Simulation summary

## CdZnO₂ (112̄0) in P3m1, 5.1 Å film
GGA-PBEsol results
E_surf: 0.82 J/m²

## SnPbS₂ (110) in P4/mmm, 11.8 Å film
DFT-LDA results
E_surf: 0.26 J/m²

## PdNiGe₂ (010) in Pmc2₁, 12.0 Å film
GGA-PBEsol results
E_surf: 1.68 J/m²

## wurtzite MgTe (101̄0), 12.0 Å film
GGA-PBE results
E_surf: 0.29 J/m²

## Cd₃HgS₂Se₂ (010) in Cm, 10.8 Å film
GGA-PBE results
E_surf: 0.22 J/m²

## ScAlO₃ (001) in C2/m, 11.5 Å film
rigid-ion Morse (force field) results
E_surf: 2.26 J/m²

## zinc-blende AlP in F-43m, (110) surface, 9.7 Å film
PBE+D3(BJ) results
E_surf: 1.17 J/m²

## ZrTiN2 in Pmmn, (010) surface, 8.8 Å film
r2SCAN+rVV10 results
remark: doubtful: it includes the strain energy of another functional's geometry
E_surf: 1.75 J/m²

## Lu₄S₅O (100) in C2, 4.9 Å film
PET-MAD-S 1.6 (machine-learned potential) results
E_surf: 0.73 J/m²

## antifluorite Be₂B (111) in Fm3̄m, 10.6 Å film
r2SCAN+D3(BJ) results
remark: doubtful: it includes the strain energy of another functional's geometry
E_surf: 2.18 J/m²

## ZrB₁₂ (001) in Fm3̄m, 7.4 Å film
PET-OMAD-S (machine-learned potential) results
E_surf: 3.57 J/m²

## Rh3Al in P63/mmc, (0001) surface, 6.5 Å film
SevenNet-l3i5 (machine-learned potential) results
E_surf: 1.78 J/m²

## L12 Fe₃Pt (111) in Pm3̄m, 8.5 Å film
GGA-PBEsol results
E_surf: 2.25 J/m²

## In₂Ga₂AlP₅ (112̄0) in R3m, 8.0 Å film
MACE-MPA-0 (machine-learned potential) results
E_surf: 0.60 J/m²

## HgZnSSe in R3m, (11-20) surface, 6.1 Å film
GGA-PBE results
remark: doubtful: it includes the strain energy of another functional's geometry
E_surf: 0.25 J/m²

## TaMo in Cmmm, (100) surface, 11.3 Å film
PET-OMAD-S (machine-learned potential) results
E_surf: 3.36 J/m²

## In₂GaP₃ (112̄0) in P3m1, 4.1 Å film
PBE+D3 results
remark: doubtful: it includes the strain energy of another functional's geometry
E_surf: 0.68 J/m²

## Pd (110), 6.8 Å film
EAM (force field) results
E_surf: 1.48 J/m²
experiment: Pd (fcc, Fm-3m): mean surface energy 2.1 J/m²

## rock-salt HfN in Fm-3m, (001) surface, 11.3 Å film
WC results
remark: doubtful: it includes the strain energy of another functional's geometry
E_surf: 1.73 J/m²

## TiSnTe₄ (110) in Imma, 5.7 Å film
GGA-PBE results
E_surf: 0.14 J/m²

## NiCu₂Al (110) in F4̄3m, 10.1 Å film
EAM (force field) results
E_surf: 1.44 J/m²

## Ni₂PAs (112̄0) in P6̄m2, 3.5 Å film
DFT-LDA results
E_surf: 1.02 J/m²

## B2 NiMn in Pm-3m, (110) surface, 6.1 Å film
GGA-PBEsol results
E_surf: 2.07 J/m²

## BiSeI (010) in Pnma, 4.2 Å film
GGA-PBEsol results
remark: doubtful: it includes the strain energy of another functional's geometry
E_surf: 0.24 J/m²

## β-ZrSi (010), 9.9 Å film
DFT-LDA results
remark: doubtful: it includes the strain energy of another functional's geometry
E_surf: 2.38 J/m²

## NiPdSi2 in P21, (100) surface, 9.0 Å film
GGA-PBEsol results
E_surf: 1.14 J/m²

## MnVP₂ (100) in Pmn2₁, 9.2 Å film
GGA-PBEsol results
remark: doubtful
E_surf: 2.24 J/m²

## cassiterite (SnO₂), (100) facet, 7.2 Å film
SevenNet-l3i5 (machine-learned potential) results
E_surf: 1.09 J/m²

## KI in Fm-3m, (001) surface, 17.5 Å film
DFT-LDA results
remark: doubtful: it includes the strain energy of another functional's geometry
E_surf: 0.15 J/m²
experiment: surface energy 0.139 J/m² ((001) face, extrapolated to 0 K, cleavage or contact angle)

## Se (110) in Pbam, 7.2 Å film
DFT-LDA results
remark: doubtful: it includes the strain energy of another functional's geometry
E_surf: 0.25 J/m²
experiment: Se (P3121): mean surface energy 0.291 J/m² (sessile drop)

## GeSi₂N₄ (010) in P2₁/m, 4.4 Å film
GGA-PBEsol results
E_surf: 2.74 J/m²

## SrGaAl (112̄0) in P6̄m2, 4.4 Å film
GGA-PBEsol results
E_surf: 0.94 J/m²